First-principles data

With HSE06, we obtain for the Os_{In} defect in amorphous In0.1429Ga0.1429Zn0.1429O0.5714 (site average) (remark: this method missed its lab check; a learned potential made the glass; often inside a band) an E_t − E_V, vertical transition +2 → +3 of -0.07 eV, a vertical (Franck–Condon) +2 → +3 transition level below the CBM of 2.76 eV, an E_t − E_V, vertical transition +2 → +1 of 2.83 eV, a vertical (Franck–Condon) +2 → +1 transition level below the CBM of -0.18 eV, an E_t − E_V, vertical transition -1 → 0 of 2.96 eV and a vertical (Franck–Condon) -1 → 0 transition level below the CBM of -0.24 eV.